Calculations on ZrPdCuAl in P63mc with r2SCAN yield a V$_{zz}$(Al) of 3.81 ×10²¹ V/m², a quadrupole asymmetry parameter for aluminum of 0.00, an absolute value of eQV_zz/h at the aluminum nucleus of 13.5 MHz and a frequency of the uppermost Al NQR line of 4.05 MHz.
With HSE06, we obtain for K3PmCl6 in P21/c (remark: 4f levels left out) a calculated E$_{gap}$ of 6.70 eV.
With r2SCAN, we obtain for HfCrB$_2$ in No. 38 an absolute value of eQV_zz/h at the chromium nucleus of 9.73 MHz and a frequency of the uppermost Cr NQR line of 4.96 MHz.
Calculations on K4ScPu3S8 in R-3m with r2SCAN+rVV10 yield a net magnetization of 0.94 μB per atom.